[DD-PBE0 on HSE06 geometries] cubic diamond (carbon), defect pair of germanium at a substitutional site and sulfur at a substitutional site (GeC–SC), charge -1, spin 1/2, about Cs symmetry, nucleus: S with 3 C at 1.71 to 1.97 Å and 1 Ge at 1.98 Å, part of the defect, 1.97 Å from the atom with the most spin: quadrupole coupling eQVzz/h of ³³S = -18.0 MHz, net spin on the atom (in its Voronoi cell) = 0.260 electrons
[DD-PBE0 on HSE06 geometries] monoclinic hafnium(IV) oxide, defect pair of sulfur substituting for oxygen and an oxygen-site vacancy (SO–VO), charge -1, spin 1/2, on the O site with 3 Hf at a mean 2.08 Å and the O site with 3 Hf at a mean 2.08 Å, about C1 symmetry, nucleus: S with 4 Hf at 2.37 to 3.03 Å and 1 O at 2.72 Å, part of the defect, 2.37 Å from the atom with the most spin (remark: this charge is never the stable one): quadrupole coupling eQVzz/h of ³³S = -6.08 MHz, net spin on the atom (in its Voronoi cell) = 0.036 electrons